DFT results

Hf2Zr3C2N3 (001) (I4/mmm, no. 139), t_film = 11.4 Å / HSEsol / DOS near EF (about ±0.2 eV) 0.289 states/eV per atom
CdHg2S3 (Imm2), (100) surface, 12.4 Å film / DFT-HSE06 / calculated smallest direct gap 1.559 eV